DFT results

Q: What does DFT (PBEsol) give for diffusion of the Cu vacancy along the Σ5 (310)[001] symmetric tilt grain boundary in θ-CuAl2 (remark: not checked against measurements)?
A: The diffusion barrier along [001] is 1.12 eV, the diffusion barrier along [1$\bar{3}$0] is 2.06 eV, the excess migration barrier over bulk for the easiest direction is 0.34 eV and the migration barrier in the easiest direction minus the bulk's, plus the segregation energy is 0.07 eV.

Q: What does RPBE give for diffusion of the pair of substitutional Ag and a vacancy on Al sites along the Σ5 (310)[001] symmetric tilt grain boundary in L12 Al3Sc (remark: not checked against measurements)?
A: The diffusion barrier along [001] is 0.97 eV, the diffusion barrier along [1$\bar{3}$0] is 2.21 eV, the excess migration barrier over bulk for the easiest direction is 0.01 eV and the migration barrier in the easiest direction minus the bulk's, plus the segregation energy is -1.25 eV.

Q: What does optB86b-vdW on r2SCAN geometries give for Sb$_{\mathrm{i}}$ diffusion in iridium oxide IrO$_2$ [No. 136] (remark: not checked against measurements; a structure wasn't relaxed in its final electronic state)?
A: The diffusion barrier along [001] is 0.57 eV, the barrier to long-range 3D migration is 1.89 eV, the formation energy of the highest transition state for Sb migration, referenced to bulk Sb is 5.72 eV, the energy of the true interstitial relative to the lowest-energy configuration, in which it occupies a host site is 0.37 eV and the interstitial migration energy E$_m$ along a path that never takes a substitutional site is 0.21 eV.

Q: What does DFT (r2SCAN) give for Co diffusing by the vacancy mechanism in intermetallic Ru$_2$Al$_3$ [No. 139] (occupying the Ru lattice site, associated with a missing Ru atom) (remark: not checked against measurements; an upper bound; activation energies built on it missed their lab check)?
A: The E$_m$ in the (001) plane is 3.19 eV, the E$_m$ (3D), upper bound is 6.02 eV and the highest saddle-point energy for solute jumps, relative to the most stable solute–vacancy pair is 2.66 eV.

Q: What does DFT (PBEsol) give for Pd$_{\mathrm{i}}$ diffusion in rutile GeO$_2$ [No. 136] (path: the lowest for long-range travel along one line, charge +2) (remark: not checked against measurements)?
A: The migration barrier is 0.87 eV, the migration volume (positive if pressure raises the barrier) is -0.1 Å^3, the strain derivative of the migration barrier for biaxial strain in the (001) plane (tensile positive) is -26 meV/% and the strain derivative of the migration barrier for uniaxial stress along [100] (tensile strain positive) is -6 meV/%.

Task: estimate the DFT (r2SCAN) result for Mn$_{\mathrm{i}}$ diffusion in molybdenum phosphide MoP [No. 187] (remark: not checked against measurements).
Answer: diffusion barrier along [001] 1.15 eV, barrier to long-range 3D migration 2.11 eV and formation energy of the highest transition state for Mn migration, referenced to bulk Mn 5.25 eV

Task: estimate the DFT (r2SCAN) result for the Si vacancy on Si-terminated ThSi2-type LaSi2(101) (ideal cut) (remark: this method missed its lab check on pure metals' adatoms; its lowest form is 2 × Si vacancy plus Si adatom; a lower path may exist; a lower form of the defect may exist; may not be converged with the cell's size; uses lower magnetic states in which it wasn't relaxed; another, rearranged cut of this plane is lower; this ideal face wouldn't be stable in equilibrium).
Answer: migration energy barrier transverse to [010] 2.13 eV and energy of the saddle point for diffusion perpendicular to [010] with respect to the unreconstructed defect 2.11 eV

Q: What does DFT (PBEsol) give for As$_{\mathrm{i}}$ diffusion in cubic Sc$_2$O$_3$ [No. 206] (path: the lowest for long-range travel, charge -1) (remark: not checked against measurements)?
A: The migration barrier is 1.14 eV, the migration volume (positive if pressure raises the barrier) is 3.8 Å^3, the rate of change of the diffusion barrier with equibiaxial tensile strain in the (001) plane, lowest value over orientations is -199 meV/%, the biaxial strain sensitivity of the activation energy for migration, (001) plane, tension positive, signed maximum over orientations is 42 meV/%, the (∂E$_m$/∂ε)_min over orientations, uniaxial stress along [110], tension positive is -108 meV/% and the maximum strain derivative of the migration barrier over orientations, uniaxial stress along [110] (tensile strain positive) is 52 meV/%.

Task: estimate the RPBE result for diffusion of the pair of substitutional Cl and a vacancy on Ir sites along the Σ5 (310)[001] symmetric tilt grain boundary in CsCl-type IrAl (remark: not checked against measurements; a lower path may exist).
Answer: diffusion barrier along [001] 2.68 eV

Task: estimate the optB86b-vdW on r2SCAN geometries result for Co migration by the interstitial mechanism in TaN [P-62m] (remark: not checked against measurements).
Answer: diffusion barrier along [001] 1.71 eV and barrier to long-range 3D migration 2.82 eV

Q: What does DFT (r2SCAN) give for Ga diffusing by the vacancy mechanism in intermetallic RuAl [No. 221] (occupying the Al lattice site, associated with a missing Al atom) (remark: not checked against measurements; a structure wasn't relaxed in its final electronic state; an upper bound; activation energies built on it missed their lab check)?
A: The barrier to long-range 3D migration is 3.41 eV and the highest saddle-point energy for solute jumps, relative to the most stable solute–vacancy pair is 3.08 eV.

Q: What does DFT (r2SCAN) give for interstitial vanadium diffusion in ruthenium silicide RuSi [No. 221] (remark: not checked against measurements; a lower path may be missing)?
A: The barrier to long-range 3D migration is 0.72 eV, the formation energy of the highest transition state for V migration, referenced to bulk V is 7.25 eV and the interstitial migration energy E$_m$ along a path that never takes a substitutional site is 0.32 eV.

Task: estimate the DFT (r2SCAN) result for Ga$_{\mathrm{i}}$ diffusion in indium phosphide InP (path: the lowest for long-range travel, charge +3).
Answer: migration barrier 1.40 eV

Q: What does RPBE on r2SCAN geometries give for Na diffusing by the vacancy mechanism in Ag [No. 225] (occupying the Ag lattice site, associated with a missing Ag atom) (remark: not checked against measurements)?
A: The barrier to long-range 3D migration is 0.51 eV, the highest saddle-point energy for solute jumps, relative to the most stable solute–vacancy pair is 0.19 eV and the solute–vacancy binding enthalpy at 0 K (positive when the pair is bound) is 0.09 eV.

Task: estimate the DFT (r2SCAN) result for Mg diffusing by the vacancy mechanism in tungsten carbide W$_2$C [No. 162] (occupying the W lattice site, associated with a missing W atom) (remark: not checked against measurements; activation energies built on it missed their lab check).
Answer: E$_m$ in the (001) plane 3.19 eV, E$_m$ (3D), upper bound 3.30 eV and highest saddle-point energy for solute jumps, relative to the most stable solute–vacancy pair 1.48 eV

Q: What does PBEsol on r2SCAN geometries give for Al diffusing by the vacancy mechanism in Au [No. 225] (occupying the Au lattice site, associated with a missing Au atom) (remark: not checked against measurements)?
A: The barrier to long-range 3D migration is 0.48 eV, the highest saddle-point energy for solute jumps, relative to the most stable solute–vacancy pair is 0.49 eV and the solute–vacancy binding enthalpy at 0 K (positive when the pair is bound) is 0.03 eV.

Task: estimate the hybrid DFT (HSE06) result for Si$_{\mathrm{i}}$ diffusion in cubic ZnS (path: the lowest for long-range travel, charge 0) (remark: not checked against measurements).
Answer: migration barrier 0.64 eV

Q: What does optB86b-vdW on r2SCAN geometries give for Ni diffusing by the vacancy mechanism in hafnium carbide HfC [No. 225] (occupying the Hf lattice site, associated with a missing Hf atom) (remark: not checked against measurements; a lower path may be missing; activation energies built on it missed their lab check)?
A: The barrier to long-range 3D migration is 4.71 eV and the highest saddle-point energy for solute jumps, relative to the most stable solute–vacancy pair is 3.25 eV.

Q: What does RPBE on r2SCAN geometries give for Pt$_{\mathrm{i}}$ diffusion in zirconium carbide ZrC [No. 225] (remark: not checked against measurements)?
A: The barrier to long-range 3D migration is 2.52 eV, the formation energy of the highest transition state for Pt migration, referenced to bulk Pt is 8.14 eV, the energy of the true interstitial relative to the lowest-energy configuration, in which it occupies a host site is 2.18 eV and the interstitial migration energy E$_m$ along a path that never takes a substitutional site is 0.34 eV.

Q: What does optB86b-vdW on r2SCAN geometries give for Bi migration by the vacancy mechanism in Ta [Im-3m] (on Ta's site, paired with a vacancy of Ta) (remark: not checked against measurements)?
A: The barrier to long-range 3D migration is 1.10 eV, the highest saddle-point energy for solute jumps, relative to the most stable solute–vacancy pair is 0.40 eV and the solute–vacancy binding enthalpy at 0 K (positive when the pair is bound) is 0.68 eV.

Q: What does optB86b-vdW on r2SCAN geometries give for Ga$_{\mathrm{i}}$ diffusion in zirconium boride ZrB$_2$ [No. 191] (remark: not checked against measurements; a lower path may be missing)?
A: The barrier to long-range 3D migration is 4.50 eV.

Task: estimate the optB86b-vdW on r2SCAN geometries result for Re diffusing by the vacancy mechanism in titanium aluminum carbide Ti$_2$AlC [No. 194] (occupying the Al lattice site, associated with a missing Al atom) (remark: not checked against measurements; activation energies built on it missed their lab check).
Answer: E$_m$ in the (001) plane 0.72 eV and highest saddle-point energy for solute jumps, relative to the most stable solute–vacancy pair 0.72 eV

Q: What does PBEsol on r2SCAN geometries give for Rh migration by the vacancy mechanism in NiSi2 [Fm-3m] (on Si's site, paired with a vacancy of Si) (remark: not checked against measurements; a lower, disordered structure isn't counted; an upper bound; activation energies built on it missed their lab check)?
A: The barrier to long-range 3D migration is 1.56 eV and the highest saddle-point energy for solute jumps, relative to the most stable solute–vacancy pair is 0.53 eV.

Q: What does DFT (r2SCAN) give for Al diffusing by the vacancy mechanism in titanium silicide TiSi$_2$ [No. 63] (substituting for Si, with an Si vacancy partner, cell setting a < c < b) (remark: not checked against measurements; activation energies built on it missed their lab check)?
A: The diffusion barrier along [100] is 0.85 eV, the in-plane (010) migration barrier, upper bound is 0.86 eV, the E$_m$ (3D), upper bound is 2.01 eV and the highest saddle-point energy for solute jumps, relative to the most stable solute–vacancy pair is 0.57 eV.

Task: estimate the hybrid DFT (HSE06) result for Ni$_{\mathrm{i}}$ diffusion in fluorite CaF$_2$ (path: the lowest for long-range travel, charge 0) (remark: not checked against measurements).
Answer: migration barrier 0.71 eV, migration volume (positive if pressure raises the barrier) -10.7 Å^3, rate of change of the diffusion barrier with equibiaxial tensile strain in the (001) plane, lowest value over orientations 63 meV/%, biaxial strain sensitivity of the activation energy for migration, (001) plane, tension positive, signed maximum over orientations 121 meV/%, (∂E$_m$/∂ε)_min over orientations, uniaxial stress along [110], tension positive 10 meV/% and maximum strain derivative of the migration barrier over orientations, uniaxial stress along [110] (tensile strain positive) 53 meV/%

Task: estimate the PBEsol on r2SCAN geometries result for Ru$_{\mathrm{i}}$ diffusion in tantalum nitride Ta$_4$N$_5$ [No. 87] (remark: not checked against measurements; a lower path may be missing).
Answer: barrier to long-range 3D migration 4.26 eV and formation energy of the highest transition state for Ru migration, referenced to bulk Ru 7.67 eV

Task: estimate the DFT (r2SCAN) result for Ca diffusing by the vacancy mechanism in titanium nitride TiN [No. 225] (occupying the Ti lattice site, associated with a missing Ti atom) (remark: not checked against measurements; activation energies built on it missed their lab check).
Answer: barrier to long-range 3D migration 3.70 eV and highest saddle-point energy for solute jumps, relative to the most stable solute–vacancy pair 3.19 eV

Q: What does PBEsol on r2SCAN geometries give for Fe migration by the interstitial mechanism in Ti2N [P42/mnm] (remark: not checked against measurements)?
A: The diffusion barrier along [001] is 0.33 eV, the E$_m$ (3D), upper bound is 2.38 eV and the formation energy of the highest transition state for Fe migration, referenced to bulk Fe is 3.46 eV.

Task: estimate the optB86b-vdW on r2SCAN geometries result for Sc diffusing by the vacancy mechanism in nickel silicide Ni$_3$Si [No. 221] (starting from an Sc_Ni–V_Ni pair, whose minimum-energy arrangement puts Sc on the Si sublattice) (remark: not checked against measurements; an upper bound; activation energies built on it missed their lab check).
Answer: barrier to long-range 3D migration 1.24 eV and highest saddle-point energy for solute jumps, relative to the most stable solute–vacancy pair 0.06 eV

Task: estimate the DFT (r2SCAN) result for diffusion of the pair of substitutional S and a vacancy on Ni sites along the coincidence interface of NiAl(110) with Ru(0001) (coincidence lattice with 8:15 surface cells, θ = 30°, ε(Ru) = -0.2%, -2.2%) (remark: this method missed its lab check; an idealized interface; a path might leave an antisite behind; a lower path may exist).
Answer: diffusion barrier along [001] 3.63 eV

Q: What does DFT (r2SCAN) give for Mg diffusing by the vacancy mechanism in intermetallic AuAl$_2$ [No. 225] (occupying the Al lattice site, associated with a missing Al atom) (remark: not checked against measurements; activation energies built on it missed their lab check)?
A: The barrier to long-range 3D migration is 1.17 eV and the highest saddle-point energy for solute jumps, relative to the most stable solute–vacancy pair is 0.72 eV.

Task: estimate the DFT (r2SCAN) result for Re diffusing by the vacancy mechanism in Zr [No. 194] (occupying the Zr lattice site, associated with a missing Zr atom) (remark: not checked against measurements).
Answer: E$_m$ in the (001) plane 1.14 eV, E$_m$ (3D), upper bound 1.35 eV, highest saddle-point energy for solute jumps, relative to the most stable solute–vacancy pair 1.14 eV and solute–vacancy binding enthalpy at 0 K (positive when the pair is bound) 0.36 eV